Compound  Method  Remark  Result
β-Al0.75Ga1.25O3/β-Al0.25In0.5Ga1.25O3 on β-Ga2O3(010)  a dielectric-dependent hybrid + SOC  -  Ec(second layer) - Ec(first layer) -1.099 eV; computed band gap of the first layer 5.781 eV; computed band gap of the second layer 4.582 eV
PtSe2(0001) on Ag2GeS3(010)  r²SCAN+rVV10 with HSE06 band edges  this method failed a lab check: a barrier's change between two metals on one substrate  electron injection barrier 0.93 eV; hole injection barrier 0.69 eV